Simulation summary

Q: What does DFT-r2SCAN give for Co6Ge2Si (space group Amm2)?
A: The formation energy from the elements is -0.05 eV/atom.

Task: estimate the DFT-HSE06 result for kesterite Ag2ZnSiSe4.
Answer: formation energy from the elements -0.51 eV/atom

Q: What does DFT-r2SCAN give for Fe3Ir5 (space group No. 65)?
A: The formation energy from the elements is -0.12 eV/atom.

Q: What does r2SCAN+rVV10 give for YZrBi (space group I4/mmm)?
A: The formation energy from the elements is -0.71 eV/atom.

Task: estimate the DFT-r2SCAN result for Bi16Ti15SiO56 (space group No. 2).
Answer: formation energy from the elements -2.37 eV/atom

Task: estimate the DFT-r2SCAN result for YPtGa (space group No. 62).
Answer: formation energy from the elements -1.20 eV/atom

Task: estimate the r2SCAN+rVV10 result for Ba12PtAu6 (space group R-3).
Answer: formation energy from the elements -0.57 eV/atom

Task: estimate the r2SCAN+rVV10 result for Mg2ZnSe2S (space group No. 4).
Answer: formation energy from the elements -1.29 eV/atom